First-principles data

EAM (force field) gives PtPd2 (space group P-3m1) ((0001) biaxial strain, ε = +3%) a lowest optical phonon frequency at Γ (imaginary shown as negative) of 69.47 1/cm. PBEsol predicts that MgPdGa (space group P-6m2) has a lowest optical phonon frequency at Γ (imaginary shown as negative) of 79.04 1/cm, a phonon-limited basal-plane resistivity at room temperature of 6.661 μΩ cm, a c-axis resistivity due to electron-phonon scattering at room temperature of 16.30 μΩ cm, a total EPC strength λ of 0.292 and an electronic MFP λ_e (T = 300 K) of 15.03 nm. PBEsol gives PtB2O4 (space group C2/c) a lowest optical phonon frequency at Γ (imaginary shown as negative) of 102.2 1/cm. PBEsol predicts that AuCuGa2O4 (space group P-6m2) (P = 4 GPa) has a lowest optical phonon frequency at Γ (imaginary shown as negative) of 47.41 1/cm.